Crystal; Symmetry; System; Functional; Remark; Result
HfO2; Pca21; nitrogen-on-oxygen substitution paired with a magnesium-on-hafnium substitution (N_{O}–Mg_{Hf}), lowest-energy structure taken separately for each charge; HSE06; "the supercell may bias an open shell's anisotropy; not checked against measurements"; "hydrostatic strain-induced shift in formation energy for charge state q = +2 at ΔV/V = -1.5%, with EF at the valence band maximum 68 meV; hydrostatic strain-induced shift in formation energy for charge state q = +2 at ΔV/V = +1.5%, with EF at the valence band maximum -88 meV; formation enthalpy change of the defect in charge state +2 with -2% equibiaxial strain in the (001) plane, Fermi energy at the valence-band edge 96 meV; formation enthalpy change of the defect in charge state +2 with +2% equibiaxial strain in the (001) plane, Fermi energy at the valence-band edge -176 meV; formation energy change ΔE_form at the VBM for defect charge +2 (uniaxial stress ∥ [100], -1% strain) 13 meV; formation energy change ΔE_form at the VBM for defect charge +2 (uniaxial stress ∥ [100], +1% strain) -18 meV"
β-Si3N4; P63/m; oxygen-on-nitrogen substitution (O_{N}), lowest-energy structure taken separately for each charge; HSE06; not checked against measurements; "hydrostatic strain-induced shift in formation energy for charge state q = +1 at ΔV/V = -1.5%, with EF at the valence band maximum -28 meV; hydrostatic strain-induced shift in formation energy for charge state q = +1 at ΔV/V = +1.5%, with EF at the valence band maximum 26 meV; formation enthalpy change of the defect in charge state +1 with -2% equibiaxial strain in the (001) plane, Fermi energy at the valence-band edge -76 meV; formation enthalpy change of the defect in charge state +1 with +2% equibiaxial strain in the (001) plane, Fermi energy at the valence-band edge 45 meV; formation enthalpy change of the defect in charge state +1 with uniaxial loading along [100] to -1% strain, preferred orientation, Fermi energy at the valence-band edge -8 meV; formation enthalpy change of the defect in charge state +1 with uniaxial loading along [100] to +1% strain, preferred orientation, Fermi energy at the valence-band edge 9 meV"
MgO; -; osmium-on-magnesium substitution (Os_{Mg}), lowest-energy structure taken separately for each charge; HSE06; "the supercell may bias an open shell's anisotropy; not checked against measurements"; "hydrostatic strain-induced shift in formation energy for charge state q = +1 at ΔV/V = -1.5%, with EF at the valence band maximum 39 meV; hydrostatic strain-induced shift in formation energy for charge state q = +1 at ΔV/V = +1.5%, with EF at the valence band maximum -35 meV; formation energy relative to the unstrained crystal at -2% biaxial strain in the (001) plane, most stable orientation, defect charge +1, Fermi energy at the valence band edge 111 meV; formation energy relative to the unstrained crystal at +2% biaxial strain in the (001) plane, most stable orientation, defect charge +1, Fermi energy at the valence band edge -34 meV; formation enthalpy change of the defect in charge state +1 with uniaxial loading along [110] to -1% strain, preferred orientation, Fermi energy at the valence-band edge 42 meV; formation enthalpy change of the defect in charge state +1 with uniaxial loading along [110] to +1% strain, preferred orientation, Fermi energy at the valence-band edge 25 meV"
NiSi2; Fm-3m; niobium-on-nickel substitution (Nb_{Ni}); PBEsol; not checked against measurements; "formation energy change ΔE_form for a -1.5% hydrostatic change in cell volume 202 meV; formation energy change ΔE_form for a +1.5% hydrostatic change in cell volume -194 meV; E_f(ε) − E_f(0) for biaxial strain ε = -2% in the (001) plane 211 meV; E_f(ε) − E_f(0) for biaxial strain ε = +2% in the (001) plane -101 meV; change in defect formation energy at -1% strain under uniaxial stress along [100] 30 meV; change in defect formation energy at +1% strain under uniaxial stress along [100] -15 meV"